crystal & space group & case & theory & remark & result \\
\hline
beta-Si$_{3}$N$_{4}$ & - & $\mathrm{O_{N}}$–$\mathrm{V_{N}}$ complex, net charge +1, spin state S = 1/2, lattice sites: N (3 × Si, d$_{avg}$ = 1.73 Å) and N (3 × Si, d$_{avg}$ = 1.74 Å), symmetry ~Cs & DD-PBE0 on HSE06 geometries & this charge is never the stable one & net spin magnetization summed over all N sites 0.31 electrons; net spin magnetization summed over all O sites 0.04 electrons; net spin magnetization summed over all Si sites 0.66 electrons \\
GaAs & - & $\mathrm{Cl_{As}}$ center, charge +1, spin 1/2, about C3v symmetry, nucleus: As with 4 Ga at 2.44 to 2.45 Å, 10.19 Å from the atom with the most spin, mean of 3 alike & PBEsol on HSE06 geometries & this charge is never the stable one & ⁷⁵As nuclear quadrupole coupling constant -3.16 MHz; site spin magnetisation (Voronoi-cell integration) 0.004 electrons \\
ionization equilibrium C$_{3}$H$_{7}$NO$_{2}$ ⇌ H⁺ + C$_{3}$H$_{6}$NO$_{2}$⁻ (aqueous) & - & ligand, in any protonation state: L-alaninate & ωB97M-V/SMD//B3LYP-D4 with no outer waters and a literature proton hydration energy & this method missed its lab check; the method's mean absolute error on like measurements is 3.0 log units & −log K$_{a}$ at 25 °C 9.4; standard reaction Gibbs energy at 25 °C 53.6 kJ/mol \\
amorphous InGaZnO4 & - & O atom (bonded to 1 In, 1 Ga and 1 Zn; 3.40 Å from the defect) at an O vacancy (charge 0; the missing O was bonded to 1 In, 1 Ga and 2 Zn; nearest metals In at 1.7 Å, Zn at 1.9 Å, Zn at 2.1 Å, Ga at 2.6 Å and In at 3.3 Å) & LAK on r2SCAN geometries & such values missed their lab check; a learned potential made the glass; the sign means little, as η is near 1 & ¹⁷O quadrupolar coupling constant C_Q 3.54 MHz \\
nitrided SiO$_{2}$ layer on (110)-oriented Si & - & O atom (bonded to 2 Si at 1.62 Å with an angle of 152°; 5.4 Å into the amorphous SiO2 from the interface) in a stack & r2SCAN ΔSCF on HSE06 geometries & atoms' shifts narrowly missed their lab check; one small model of the interface & O 1s binding energy shift relative to the average inside the amorphous SiO$_{2}$ 0.01 eV \\
gallium zinc oxide (amorphous, 5 Ga per 1 Zn) & - & O atom (bonded to 1 Ga and 2 Zn; 2.68 Å from the defect) at an O vacancy holding one H (charge -1; as H on metal; the missing O was bonded to 2 Ga and 1 Zn; nearest metals Ga at 1.2 Å, Ga at 1.8 Å, Zn at 2.5 Å, Ga at 3.3 Å and Ga at 3.3 Å) & LAK on r2SCAN geometries & such values missed their lab check; a learned potential made the glass; metals trap two of the electrons, and in HSE06 such forms are almost never as stable as charge +1 & ¹⁷O quadrupolar coupling constant C_Q 5.37 MHz \\
Au2Be & I4/mmm & r2SCAN structure & DFT-PBEsol & - & product of bulk resistivity and electron mean free path for current along a, with constant mean free path 8.70 ×10⁻¹⁶ Ω m²; c-axis ρ₀λ figure of merit in the constant-mean-free-path approximation 8.55 ×10⁻¹⁶ Ω m²; resistivity-mean free path product ρλ in the constant-λ approximation (from the orientationally averaged conductivity) 8.65 ×10⁻¹⁶ Ω m² \\
AlAs & - & $\mathrm{Si_{Al}}$–$\mathrm{V_{Al}}$ complex, in the lowest-energy configuration along its migration path & DFT-r2SCAN & not checked against measurements & minimum principal component of the elastic dipole tensor, charge state -2, Fermi level at the valence band maximum (positive for expansion) -7.6 eV; second-largest principal value of the elastic dipole tensor P$_{ij}$ at q = -2 with the Fermi level at the valence band edge (positive sign for expansion) -7.0 eV; largest principal value of the elastic dipole tensor in charge state -2 with the Fermi level at the VBM (positive for lattice expansion) -6.2 eV \\
O3≡Si• dangling bond near the SiO$_{2}$/Si$_{0.5}$Ge$_{0.5}$(001) interface, with the Si$_{0.5}$Ge$_{0.5}$ pseudomorphically strained to Si & - & 3.6 Å into the amorphous SiO2 from interface 2, total charge 0, reaction: Si• + HF → Si-F + H & DFT-r2SCAN & one path at one site in one model; the released atom ends up bonded, not free; more than one step, with one saddle converged; only H's modes are counted; not checked against measurements & ΔZPE of the forward barrier for H -0.182 eV; ZPE correction to the forward barrier (D) -0.129 eV; zero-point contribution to the barrier of the back reaction with hydrogen -0.119 eV; zero-point shift of the backward barrier, ²H -0.084 eV; ΔE$_{ZPE}$ (reaction, H) -0.063 eV; ΔE$_{ZPE}$ (reaction, D) -0.045 eV \\
gaseous Co(NH2)2 & - & name: diamidocobalt & CCSD(T)//ωB97X-D3(BJ) & not checked against measurements & ionization energy without geometry relaxation 8.27 eV; AIE 8.19 eV \\
Si(111) with a full layer of H, one on each top Si atom & - & etch step (*Si)3SiF + HF(g) → (*Si)2SiF2 + *SiH (HF breaking the Si-Si back bond), 1.15 nm² supercell & RPBE//r2SCAN+rVV10 & r2SCAN+rVV10 missed its lab check on barriers & barrier height measured from the adsorbed state 1.98 eV; E$_{TS}$ − E$_{separated}$ reactants 1.89 eV; barrier height for the reverse reaction 1.93 eV \\
single Ru adatom on the adsorbate-free Ti-terminated TiN(111) face & - & unreacted with the surface & r2SCAN+rVV10 & this method missed its lab check; the program warned about an electronic state; the slab's magnetism may be an artefact & energy required to remove the adatom from the surface to vacuum as a free atom 6.33 eV \\